Compound, Case, Theory, Remark, Result
TeO₂ with an amorphous structure, "reaction Te-O + H2O → Te-OH + H-O of one molecule with one Te-O bond, for one representative 2.02 Å Te–O bond, attacked Te coordinated by 4 O, leaving O by 2 Te, Te–O–Te angle 119°", r²SCAN on r²SCAN+rVV10 geometries, not checked against measurements; a learned potential made the glass, energy of the molecule beside the bond before it reacts (relative to the free gas and the empty glass) 0.27 eV
clean Si₀.₂₅Ge₀.₇₅(001)-2×1 slab, "band of the Si-Ge stretch of GeH3 bonded to Si (mixed with the motion of the slab's own bonds; one mode per cell) at the reacting site after the step GeH4(g) → GeH3* + H* (at the two atoms of one dimer (bare Si and bare Si)), cell area 2.5 nm²", r²SCAN+rVV10, not checked against measurements; the product may have lower forms, "infrared intensity (per cell, field normal to the surface) 0.1 km/mol"
"indium gallium oxide (amorphous, 2 In per 1 Ga)", "O atom (bonded to 2 In and 1 Ga; 2.67 Å from the defect) at interstitial H (charge +1; as a hydroxyl; nearest metals In at 2.5 Å, In at 2.7 Å, Ga at 2.7 Å, In at 2.7 Å and In at 2.9 Å)", r²SCAN, such values missed their lab check; a learned potential made the glass, quadrupole coupling C_Q of ¹⁷O 5.29 MHz; field-gradient asymmetry η 0.68
Ni(acac)2 adsorbed on Ni/Si-terminated NiSi(111) precovered with 5.2 Cl per nm², "1.54 nm² cell, acac: acetylacetonate", optB88-vdW//rev-vdW-DF2, "the same calculation in rev-vdW-DF2 missed its lab check on clean surfaces; the layer rearranges into a higher form than its reference, and a lower one may exist; the search may have missed a lower arrangement of the layer", adsorption energy (negative if bound) -1.44 eV; change in adsorption energy from the clean surface (positive if weaker) 1.21 eV